Calculated properties

Q: What does PET-OMat-S (machine-learned potential) give for Zr₂Ta (Cmmm) (remark: without LO-TO splitting)?
A: The highest zone-center phonon frequency is 181 cm⁻¹.

Q: What does DFT-r2SCAN give for ordered Sn₀.₁Ge₀.₃Si₀.₆ (Imm2) (+3% biaxial strain in the (100) plane, other dimensions held) (remark: without LO-TO splitting)?
A: The highest zone-center phonon frequency is 456 cm⁻¹.

Task: estimate the CHGNet 0.3.0 (machine-learned potential) result for ordered In₀.₂₅Ga₀.₂₅Al₀.₅N (I4̄) (+1.5% biaxial strain in the (001) plane) (remark: without LO-TO splitting).
Answer: highest zone-center phonon frequency 601 cm⁻¹

Task: estimate the PET-OMAD-S (machine-learned potential) result for ScZrY₂P₂ (Immm) (+1.6% biaxial strain in the (001) plane) (remark: without LO-TO splitting).
Answer: highest zone-center phonon frequency 263 cm⁻¹

Q: What does DFT-r2SCAN give for BiScS₃ (R3c) (+0.8% uniaxial strain along [1-100]) (remark: without LO-TO splitting)?
A: The highest zone-center phonon frequency is 340 cm⁻¹.

Task: estimate the PET-OMat-S (machine-learned potential) result for AlCu₃ (Imm2) (on the lattice of Ag3Al) (remark: without LO-TO splitting).
Answer: highest zone-center phonon frequency 111 cm⁻¹

Task: estimate the DFT-r2SCAN result for Cu2ZnGeTe4 (I-4) (remark: without LO-TO splitting).
Answer: highest zone-center phonon frequency 214 cm⁻¹

Task: estimate the DFT-PBEsol result for InGaSb2 (P2/m) (remark: without LO-TO splitting).
Answer: highest zone-center phonon frequency 149 cm⁻¹

Q: What does DFT-HSE06 give for C40 TaGe₂ (at 15 GPa) (remark: without LO-TO splitting)?
A: The highest zone-center phonon frequency is 286 cm⁻¹.

Q: What does DFT-PBEsol give for In₃Ni₂ (P3̄m1) (remark: without LO-TO splitting)?
A: The highest zone-center phonon frequency is 211 cm⁻¹.

Task: estimate the PET-OMat-S (machine-learned potential) result for SbRh₃ (Pm3̄m) (remark: without LO-TO splitting).
Answer: highest zone-center phonon frequency 216 cm⁻¹

Q: What does DFT-r2SCAN give for SnSi7 (I-42m) (at 1 GPa) (remark: without LO-TO splitting)?
A: The highest zone-center phonon frequency is 512 cm⁻¹.

Task: estimate the PET-MAD-S 1.6 (machine-learned potential) result for InPd₇ (I4/mmm) (+3% uniaxial strain along [100], other dimensions held) (remark: without LO-TO splitting).
Answer: highest zone-center phonon frequency 197 cm⁻¹

Task: estimate the BEEF-vdW result for InRbO₂ (R3̄m) (remark: without LO-TO splitting).
Answer: highest zone-center phonon frequency 443 cm⁻¹

Task: estimate the DFT-r2SCAN result for AlZr₂ (I4/mcm) (+4.5% uniaxial strain along [100]) (remark: without LO-TO splitting).
Answer: highest zone-center phonon frequency 364 cm⁻¹

Q: What does PET-OMat-S (machine-learned potential) give for PdZr₂Sb₃ (P4̄m2) (remark: without LO-TO splitting)?
A: The highest zone-center phonon frequency is 185 cm⁻¹.

Task: estimate the Stillinger-Weber (force field) result for ordered Zn₀.₅Cd₀.₅S₀.₂₅Te₀.₇₅ (C2) (remark: without LO-TO splitting).
Answer: highest zone-center phonon frequency 411 cm⁻¹

Task: estimate the MACE-MPA-0 (machine-learned potential) result for PdBaTe₂O₆ (C2/c) (remark: without LO-TO splitting).
Answer: highest zone-center phonon frequency 747 cm⁻¹

Task: estimate the DFT-r2SCAN result for Al₇P₅As₂ (R3m) (remark: without LO-TO splitting).
Answer: highest zone-center phonon frequency 481 cm⁻¹

Q: What does DFT-r2SCAN give for RuRb₄O₄ (C2/m) (+3.38% shear strain between [100] and [010]) (remark: without LO-TO splitting)?
A: The highest zone-center phonon frequency is 691 cm⁻¹.

Task: estimate the DFT-r2SCAN result for calcium ferrite-type In₂SrO₄ (-0.8% biaxial strain in the (001) plane) (remark: without LO-TO splitting).
Answer: highest zone-center phonon frequency 604 cm⁻¹

Q: What does DFT-PBEsol give for CuInSn (P2/m) (remark: without LO-TO splitting)?
A: The highest zone-center phonon frequency is 157 cm⁻¹.

Task: estimate the PBE0+SOC result for SnIn₂MgAs₄ (I4̄2m) (at 0.5 GPa) (remark: without LO-TO splitting).
Answer: highest zone-center phonon frequency 294 cm⁻¹

Task: estimate the DFT-PBEsol result for KRb₂TeH (P4/mmm) (remark: without LO-TO splitting).
Answer: highest zone-center phonon frequency 691 cm⁻¹